Calculations on the As_Te defect (site 4 of 6) in trigonal WMo₃Se₂Te₆ (P3m1) (1/18 substitution) with rev-vdW-DF2 yield a ΔE_sub of 0.6 eV. Calculations on C substituting for B (next to 6 B) in B6As (R-3m) (1 in 24) with PBE+D3(BJ) (remark: doubtful: it includes the strain energy of another functional's geometry) yield a ΔE_sub of 3.0 eV. With PET-OMat-S (machine-learned potential), we obtain for Au substituting for Ge (next to 1 Se and 5 Te) in Sn4Ge2Se3Te3 (Pm) (1 in 4) a ΔE_sub of 0.4 eV. With SCAN, we obtain for Cd substituting for Na in NaCrO2 (C2/m) (1 in 8) (remark: doubtful: it includes the strain energy of another functional's geometry) a ΔE_sub of 4.0 eV. Calculations on the Ge_P defect (next to 4 In) in tetragonal AlIn₂Ga₂P₅ (I4̄m2) (1/25 substitution) with PET-OMat-S (machine-learned potential) yield a ΔE_sub of 1.4 eV. Calculations on the Se_S defect (next to 3 Cd and 1 Hg) in hexagonal ordered Hg₀.₅Cd₀.₅S (P6₃mc) (1/16 substitution) with SevenNet-0 (machine-learned potential) yield a ΔE_sub of 0.0 eV. With GGA-PBE, we obtain for the Te_As defect (site 6 of 7) in triclinic Ga₄Al₃As₇ (P1) (1/14 substitution) (remark: doubtful: it includes the strain energy of another functional's geometry) a ΔE_sub of 1.1 eV. With r²SCAN, we obtain for Ta substituting for Zr in ZrTiSi4 (F222) (1 in 6) a ΔE_sub of 0.0 eV. With GGA-PBE, we obtain for Si substituting for Al (site 7 of 8) in ScHf3Al12 (P4mm) (1 in 24) (remark: doubtful) a ΔE_sub of 0.3 eV. With GGA-PBEsol, we obtain for the Pb_Tl defect in tetragonal CsTlClBr (P4mm) (1/8 substitution) (remark: doubtful: it includes the strain energy of another functional's geometry) a ΔE_sub of 1.5 eV. Calculations on the Ca_Sc defect in C15 ScNi₂ (1/8 substitution) with PET-OMat-S (machine-learned potential) yield a ΔE_sub of 1.2 eV. Calculations on the Sn_In defect (site 2 of 2) in rhombohedral In₂ScGaO₆ (R3) (1/8 substitution) with r²SCAN+rVV10 (remark: doubtful: it includes the strain energy of another functional's geometry) yield a ΔE_sub of 1.6 eV. With PBE+D3(BJ), we obtain for the P_S defect (site 6 of 9) in m-tantalum trisulfide (1/36 substitution) a ΔE_sub of 0.9 eV. Calculations on F substituting for O in beta-cristobalite SiO2 (I-42d) (1 in 16) with r²SCAN (remark: doubtful) yield a ΔE_sub of 4.2 eV. Calculations on the As_S defect (site 2 of 3) in 6H-zinc sulphide (1/18 substitution) with GGA-PBE yield a ΔE_sub of 2.5 eV. Calculations on the Br_S defect in trigonal TaMoSSe₃ (P3m1) (1/4 substitution) with PET-MAD-S 1.6 (machine-learned potential) (remark: doubtful: it includes the strain energy of another functional's geometry) yield a ΔE_sub of 0.9 eV. Calculations on Ge substituting for In (site 1 of 3) in In3GaSe3S (P3m1) (under +3% of biaxial strain in the (0001) plane (on the ordered crystal's own axes), 1 in 12) with PBE+D3 (remark: doubtful: it includes the strain energy of another functional's geometry) yield a ΔE_sub of 1.3 eV. Calculations on Mg substituting for Ga in GaSb (P3m1) (1 in 18) with GGA-PBEsol (remark: doubtful) yield a ΔE_sub of 0.1 eV. Calculations on the As_Si defect in trigonal VSi₂ (vanadium disilicide) (P3₁12) (1/18 substitution) with MACE-MPA-0 (machine-learned potential) yield a ΔE_sub of 0.8 eV. Calculations on the Li_Zn defect in monoclinic Mg₂Zn₂SiGeS₈ (C2/m) (1/4 substitution) with r²SCAN yield a ΔE_sub of 0.1 eV. With MACE-MPA-0 (machine-learned potential), we obtain for the In_Hg defect in cinnabar mercury telluride (1/12 substitution) a ΔE_sub of -0.5 eV. With GGA-PBE, we obtain for the Si_Al defect in tetragonal AlBN₂ (P4̄m2) (1/8 substitution) (remark: doubtful: it includes the strain energy of another functional's geometry) a ΔE_sub of 2.0 eV. With GGA-PBE, we obtain for Zn substituting for Na in NaScO2 (R-3m) (under +4.5% of biaxial strain in the (0001) plane, 1 in 7) (remark: doubtful: it includes the strain energy of another functional's geometry) a ΔE_sub of 3.2 eV. Calculations on the Al_Zn defect (next to 4 S) in tetragonal ordered ZnS₀.₅Se₀.₅ (P4̄m2) (1/16 substitution) with GGA-PBE yield a ΔE_sub of 0.8 eV. Calculations on the S_Sb defect (next to 1 Si) in monoclinic Sr₃Si₂Sb₄ (C2/c) (1/16 substitution) with r²SCAN yield a ΔE_sub of -1.2 eV. Calculations on the P_Se defect in monoclinic Li₃LaCSe (Cm) (1/4 substitution) with GGA-PBE yield a ΔE_sub of 1.8 eV. Calculations on the As_Se defect (next to 3 Nb) in trigonal VNbSe₂S₂ (P3m1) (1/8 substitution) with vdW-DF-cx (remark: doubtful: it includes the strain energy of another functional's geometry) yield a ΔE_sub of 1.1 eV. With GGA-PBEsol, we obtain for Cd substituting for Ga (site 2 of 2) in Sc2InGa2N5 (R3m) (1 in 8) a ΔE_sub of 2.8 eV. Calculations on the O_N defect (next to 3 Si) in hexagonal ordered Ge₁.₅Si₁.₅N₄ (P6̄) (1/16 substitution) with DFT-LDA (remark: doubtful: it includes the strain energy of another functional's geometry) yield a ΔE_sub of 0.5 eV. Calculations on Sn substituting for Bi (site 3 of 3) in Bi3AlO6 (R3) (1 in 9) with GGA-PBE yield a ΔE_sub of 0.3 eV. Calculations on F substituting for N in rock-salt ZrN (Fm-3m) (1 in 16) with SevenNet-0 (machine-learned potential) yield a ΔE_sub of 0.1 eV. With MACE-MPA-0 (machine-learned potential), we obtain for the P_Se defect in trigonal WMoSeTe₃ (P3m1) (1/4 substitution) (remark: doubtful: it includes the strain energy of another functional's geometry) a ΔE_sub of 0.8 eV.